First-principles data

1. Ge3C (P3m1), -2.4% biaxial strain in the (10-10) plane: r²SCAN V/N 17 A^3/atom
2. infinite-layer CuSrO2, (001) in-plane biaxial strain of +0.8%: PET-OMAD-S (machine-learned potential) V/N 13 A^3/atom
3. ScInTeS5 (P1): GGA-PBEsol directionally averaged hole effective mass (harmonic mean) 1.529 m_0, Hill shear modulus 8.49 GPa, polycrystalline Young's modulus (Hill) 21.70 GPa, Poisson's ratio νH in the Hill approximation 0.278, isotropic aggregate VP 2.855 km/s
4. InZnSrSi2 (Imm2): r²SCAN ΔHf -0.2 eV per atom
5. Zr2TaSi6 (C222): PBEsol+SOC near-Fermi-level density of states (DOS, window half-width ≈ 0.2 eV) 0.292 states/eV per atom
6. AlB4N5 (I-4): GFN1-xTB (tight binding) theoretical bandgap energy 4.8 eV
7. CdKSbBr6 (P312): SCAN+rVV10 theoretical bandgap energy 3.2 eV
8. Ni8Nb (I4/mmm): MACE-MPA-0 (machine-learned potential) Hill shear modulus 86.38 GPa, polycrystalline Young's modulus (Hill) 227.9 GPa, c11 354.4 GPa, c12 102.3 GPa, c13 174.3 GPa, c33 281.4 GPa
9. TiW6 (R-3m): MACE-MPA-0 (machine-learned potential) V/N 16 A^3/atom
10. PN2Br5 (P1): PET-MAD-S 1.6+D3(BJ) (machine-learned potential) ΔHf -0.4 eV per atom
11. AlScCu2Se4 (I-42m), (001) in-plane biaxial strain of +1.5%: GGA-PBEsol (remark: doubtful) static relative permittivity 11
12. SnZnCu2S2Se2 (C2): r²SCAN (remark: without LO-TO splitting) highest Γ-point phonon frequency 325 cm⁻¹